1. fluorine incorporated in place of oxygen in an amorphous In-Ga-O network (In-to-Ga ratio of 1 to 2), parent site O, CN = 3: Ga 1.78 Å, In 2.05 Å, In 2.12 Å, Fermi level: CBM, references: ½F2, ½O2: HSE06 (remark: a learned potential made the glass; not checked against measurements; one site in one model; includes a lasting rearrangement of the glass) ΔEf (charge -1) 0.00 eV
2. CH2(ads) → CH(ads) + H(ads) on Si-terminated RhSi(011) (MnP type, axes b < a < c): RPBE//rev-vdW-DF2 (remark: not checked against measurements) ΔE of reaction with adsorbates at infinite separation 0.74 eV
3. D022 Al3Ti(112) with one adsorbed F atom per cell, 110 Å² surface supercell: r2SCAN (remark: not checked against measurements) share of surface-reflected electrons that conserve k∥ 0.68, fraction of electrons reflected into a different band 0.31
4. OH-terminated amorphous SiO2 (restructured, HCl uptake of 1.4 molecules nm⁻²), A = 1.45 nm² per surface cell: r2SCAN+rVV10 (remark: a rebuilt layer, which a real surface needn't reach; from a provisional projection; one patch of a glass that a learned potential made) mean ICOHP per H-O bond, added H with 1 O neighbors -9.30 eV, avg. H-O bond order from ICOBI, added H on 1 O 0.77
5. dipolar dissociation (DD) channel e⁻ + GeH2I2 → H⁻ + [GeHI2]⁺ + e⁻ (gas phase): CCSD(T)//ωB97X-D3(BJ) (remark: not checked against measurements) thermochemical threshold at 0 K 10.10 eV
6. polar orthorhombic Hf0.5Zr0.5O2 (space group 29) with cation-site Mg at 3.12% and compensating O vacancies on 1.56% of the O sublattice, 0 GPa, one Zr16Hf15MgO63 quasirandom supercell, spatially uniform +P to −P switching, cross-plane oxygen motion through Pbcm: r2SCAN (remark: the same calculation in r2SCAN+rVV10 missed its lab check; real films switch at far lower fields) Ec (intrinsic, max. path slope, forward) 16.3 MV/cm, intrinsic coercive field from max. dE/dP along the path, backward switching 16.3 MV/cm
7. Cu on the Al site at the Σ5 (310)[001] symmetric tilt grain boundary of L1_2 Al3Sc, areal solute density 1.89 atoms/nm²: r2SCAN + Landauer transport (remark: this method missed its lab check on pure metals' clean boundaries; may not be converged) segregation-induced change in GB specific resistance 0.13 fΩ m², resistance–area product (RA) 1.92 fΩ m², mean reflection coefficient for electrons 52.6 %, Landauer–Büttiker conductance per unit area 0.2741 ×10¹⁵ S/m²
8. gas-phase dissociative electron attachment e⁻ + Zn(OH)(Me-amd) → Zn(Me-amd)⁻ (rearranged) + OH, Me-amd: N,N'-dimethylacetamidinato: B2GP-PLYP-D3(BJ)//ωB97X-D3(BJ) (remark: not checked against measurements) thermochemical threshold at 0 K 2.92 eV